Simulation summary

| Crystal | Symmetry | Case | Method | Result |
|---|---|---|---|---|
| Na3LaCl6 | R-3 | (11-20) surface, 10.5 Å film | r²SCAN | electron affinity 2.94 eV |
| CrBa₃N₃ (0001) | P6₃/m | thickness t = 8.1 Å | r²SCAN | density of states within about 0.2 eV of the Fermi energy 0.310 states/eV per atom |